Computed values

According to r2SCAN, the In_Ag–Pd_Ag defect pair in Ag (Fm3̄m, #225) (108-site supercell) has an In–Pd interatomic distance (most energetically favourable geometry identified) of 2.79 angstrom.